Calculated properties

Q: What does r2SCAN+rVV10 give for SiH3 adsorbed on bare Si(100), with buckled dimers (p(2×2)) (coverage 0.85 per nm², intact) (remark: at best metastable, as a reacted form is lower in r2SCAN+rVV10)?
A: The vacuum level shift on adsorption is -0.13 eV and the magnitude of the adsorbate's Hirshfeld spin moment is 0.00 μB.

Q: What does ωB97X-D3(BJ) give for the product complex of the gas-phase reaction Hf(N(CH3)2)3Cp + SiH3OH → Hf(N(CH3)2)2(OSiH3)Cp + HN(CH3)2 (singlet; second reactant: a molecular model of a lone silanol, in its smallest model; surface modeled: silica)?
A: The Hf-N distance (bond that the reaction breaks) is 2.52 Å, the Hf-N Mayer bond order (bond that the reaction breaks) is 0.29, the H-O distance (bond that the reaction breaks) is 2.58 Å, the H-O Mayer bond order (bond that the reaction breaks) is 0.00, the Hf-O distance (bond that the reaction forms) is 2.04 Å and the Hf-O Mayer bond order (bond that the reaction forms) is 0.77.

Q: What does r2SCAN+rVV10 give for a C atom (in CO; bonded to O, and to 3 Rh of the surface) of the adsorbed product of the step CoCp(CO)2 → Co(C5H5)(CO)* + CO* on clean Rh(111) (coverage 1.01 per nm²) (remark: the product may have lower forms)?
A: The bond length C-O is 1.19 Å, the shortest bond length C-Rh (to the surface) is 2.05 Å, the longest bond length C-Rh (to the surface) is 2.07 Å and the height above the adsorbate-free surface's top heavy atom is 1.4 Å.

Task: estimate the r2SCAN+rVV10 result for SiCl$_2$/monolayer MoS$_2$, freestanding (coverage 0.72 per nm², intact).
Answer: net Bader charge on the adsorbate -0.01 e and vacuum level shift on adsorption 0.35 eV

Task: estimate the HSE06 ΔSCF on r2SCAN+rVV10 geometries result for a Si atom (bonded to 3 H and N, and to 2 O of the surface) of intact adsorbed trisilylamine on hydroxylated monoclinic HfO$_2$(-111) surface (2.3 terminal OH/nm², 2.3 bridging OH/nm²) (coverage 0.76 per nm²) (remark: not checked against measurements).
Answer: core-level Si 2p3/2 binding-energy shift (relative to Si bonded to 3 H and N in gaseous SiH3(NSi2H6)) -1.17 eV

Q: What does r2SCAN meta-GGA give for wurtzite Al$_{0.75}$Sc$_{0.25}$N doped with Si (6.25% of cation sites), charge-compensated by cation vacancies (2.08% of cation sites) ((0001) film at 0% biaxial strain, one quasi-random Al32Sc12Si3N48 cell) (remark: the same calculation in r2SCAN+rVV10 missed its lab check)?
A: The electromechanical coupling kt² is 14.8 %.

Task: estimate the r2SCAN meta-GGA result for tantalum segregated at the Mo(110)∥Si-terminated 3C-SiC(111) coincidence interface (one solute atom per 0.84 nm², matched at 6:5 surface cells, rotated by 19.5°, SiC strained by 2.3% and 0.2%) (remark: this method missed its lab check; an idealized interface, with no sites tried inside the SiC; includes a transfer of charge that parted faces wouldn't have).
Answer: Rice-Wang change in the work of separation per solute atom (negative if embrittling) (solute on the SiC fracture surface) 2.87 eV and change in the work of separation per area (solute on the SiC fracture surface) 0.55 J/m²

Q: What does r2SCAN+rVV10 give for the monatomic O adsorbate on a slab of Ru(0001) with H filling every fcc hollow (coverage 0.99 per nm²) (remark: not checked against measurements; at best metastable, as a reacted form is lower in r2SCAN+rVV10; a bond of the surface opens)?
A: The adsorption energy (negative if bound) is -3.86 eV and the adsorption energy (against half a free O2 molecule) is -1.03 eV.

Task: estimate the r2SCAN-D4//ωB97X-D3(BJ) result for ion-pair production in the gas phase (e + Ti(SH)$_3$ → Ti(SH)$_2$⁺ + SH⁻ + e) (remark: not checked against measurements).
Answer: thermochemical threshold energy at 0 K 8.67 eV

Q: What does r2SCAN+rVV10 give for Rh substituting for Mo in free-standing monolayer 2H-MoTe$_2$?
A: The most stable charge with Fermi level in mid gap is 0.00 e.

Task: estimate the HSE06 on r2SCAN geometries result for an O atom (bonded to 2 Ga and 1 Zn; 3.92 Å from the defect) at an O vacancy holding one H (charge +1; as H on metal; the missing O was bonded to 1 In and 2 Ga; nearest metals Ga at 1.8 Å, In at 1.9 Å, Ga at 2.2 Å, Ga at 3.6 Å and Ga at 3.7 Å) in amorphous In-Ga-Zn-O (In:Ga:Zn = 1:2:1) (remark: such values missed their lab check; a learned potential made the glass; includes a lasting rearrangement of the glass).
Answer: quadrupole coupling C_Q of ¹⁷O 4.19 MHz

Q: What does HSE06 hybrid DFT give for substitutional N on the O site in amorphous In-Zn-O (In:Zn = 1:1) (at an O site originally bonded to Zn at 1.97 Å, Zn at 1.98 Å, Zn at 2.02 Å, In at 2.21 Å) (remark: a learned potential made the glass; not checked against measurements, and a related check on crystals missed; one site in one model)?
A: The transition level above valence band (+1/-1) is 1.30 eV.

Task: estimate the ωB97M-V//ωB97X-D3(BJ) result for gaseous SiH2I2 (name: diiodosilane) (remark: not checked against measurements).
Answer: adiabatic ionization energy (the cation is rearranged) 9.30 eV, adiabatic electron affinity 1.12 eV and anion vertical detachment energy 2.54 eV

Q: What does optB88-vdW//r2SCAN+rVV10 give for tricarbonyl(1,3-cyclohexadiene)ruthenium adsorbed on hydroxylated monoclinic ZrO$_2$ (-111) surface with a bridging OH density of 4.5 nm⁻² (1.33 nm² cell) (remark: not checked against measurements)?
A: The molecular adsorption energy (negative if bound) is -0.90 eV.

Q: What does r2SCAN with spin–orbit coupling give for AgCdSb (space group F-43m) (r2SCAN structure) (remark: without dispersion, so weakly bound layers or chains may lie too far apart)?
A: The product ρλ of resistivity and mean free path (constant mean free path) is 19.7 ×10⁻¹⁶ Ω m².

Q: What does DD-PBE0 on HSE06 geometries give for a complex of Si-site P and Si-site P in α-quartz SiO$_2$ (charge +1, spin 1/2, about C1 symmetry, nucleus: P with 4 O at 1.50 to 1.55 Å, part of the defect, 3.19 Å from the atom with the most spin) (remark: this charge is never the stable one; the isotropic part lacks core polarization)?
A: The isotropic ³¹P hyperfine coupling a is 27.0 MHz and the axial ³¹P hyperfine coupling b (A∥ = a + 2b) is 7.59 MHz.